First-principles data

We ran PBE0 on Ba₂CuF₆ (space group Cmce, No. 64) and found that its calculated energy band gap is 5.73 eV. We ran hybrid DFT (HSE06) on Mg2Cd3TeS4 (space group I-4m2) and found that its calculated energy band gap is 1.73 eV. When MgAl₁₀O₁₆ (space group P2/m, No. 10) is calculated with DFT (r2SCAN), the calculated energy band gap is 4.98 eV. When RbScO₂ (space group R3̄m, No. 166) is calculated with DFT (r2SCAN), the density is 4.60 g/cm^3, the signed distance to the hull of all other phases (positive above) is -22 meV/atom and the energy of cohesion is 5.53 eV atom⁻¹.